First-principles data

PBE0-D3(BJ) gives gaseous YCp3(OH2) a shortest Y-C bond in the coordination sphere of the central atom of 2.665 Å, a max. Y-C bond length (central atom to ligand) of 2.766 Å, a coordination bond length Y-O, central atom to ligand of 2.474 Å, a partial charge on the central Y from IAO population analysis of 1.22 e and a net Bader charge on the Y center of 1.98 e.